{"formula": "[ZnBr(H₂O)₅]+ in water", "case": "octahedral, singlet", "xc": "B3LYP-D4/C-PCM with 12 explicit outer waters", "⟨d(Zn–Br)⟩ [Å]": 2.629, "average Zn–OH₂ bond length [Å]": 2.159, "no. of H-bonds donated to outer H₂O": 10, "number of hydrogen bonds accepted from outer-sphere water molecules": 7}